First-principles data

[PW91] La3Sn (Pm-3m): electronic density of states near the Fermi level (within about 0.4 eV) = 1.233 states/eV per atom
[r²SCAN+D3(BJ)] O1-cobalt(IV) oxide (P-3m1, #164): electronic density of states near the Fermi level (within about 0.4 eV) = 0.676 states/eV per atom, spin polarisation near the Fermi level = -80.41 %, maximum atom-resolved spin moment = 0.696 μ_B